DFT results

Rh5Ni (P4/mmm), -1% uniaxial strain along [001]; PBEsol+DMFT; largest persistent d-electron local moment in the paramagnet 0.225 μB; largest instantaneous d-shell magnetic moment 1.326 μB; quasiparticle mass renormalization 1.346
tetragonal NiMnLuGe2 (No. 119); PBEsol+DMFT; largest persistent d-electron local moment in the paramagnet 2.057 μB; largest instantaneous d-shell magnetic moment 2.670 μB
orthorhombic CoHf2P (No. 38); PBEsol+DMFT; largest persistent d-electron local moment in the paramagnet 0.248 μB; largest instantaneous d-shell magnetic moment 1.427 μB; quasiparticle mass renormalization 1.210
cubic Ni3MgB (No. 221); PBEsol+DMFT; largest persistent d-electron local moment in the paramagnet 0.082 μB; largest instantaneous d-shell magnetic moment 0.976 μB; quasiparticle mass renormalization 1.311
tetragonal Ni2RuW (No. 119); PBEsol+DMFT; largest persistent d-electron local moment in the paramagnet 0.110 μB; largest instantaneous d-shell magnetic moment 1.508 μB; quasiparticle mass renormalization 1.297
tetragonal Ga3Ru2 (No. 139); PBEsol+DMFT; largest persistent d-electron local moment in the paramagnet 0.078 μB; largest instantaneous d-shell magnetic moment 1.438 μB; quasiparticle mass renormalization 1.100
L10 PdMn (No. 123), -1.5% uniaxial strain along [110]; PBEsol+DMFT; largest persistent d-electron local moment in the paramagnet 3.972 μB; largest instantaneous d-shell magnetic moment 4.050 μB
CrNb2CN2 (Immm), +3% biaxial strain in the (010) plane, other dimensions held; PBEsol+DMFT; largest persistent d-electron local moment in the paramagnet 2.450 μB; largest instantaneous d-shell magnetic moment 2.875 μB
tetragonal manganese nickel nitride (No. 115); PBEsol+DMFT; largest persistent d-electron local moment in the paramagnet 2.298 μB; largest instantaneous d-shell magnetic moment 2.871 μB
hexagonal Ga2ZnAgTi2 (No. 187), at 12 GPa; PBEsol+DMFT; largest persistent d-electron local moment in the paramagnet 0.228 μB; largest instantaneous d-shell magnetic moment 1.683 μB; quasiparticle mass renormalization 1.233
hexagonal Nb2AlB6 (No. 191); PBEsol+DMFT; largest persistent d-electron local moment in the paramagnet 0.100 μB; largest instantaneous d-shell magnetic moment 1.679 μB; quasiparticle mass renormalization 1.056
monoclinic CuCoLaLi (No. 5); PBEsol+DMFT; largest persistent d-electron local moment in the paramagnet 0.240 μB; largest instantaneous d-shell magnetic moment 1.422 μB; quasiparticle mass renormalization 1.345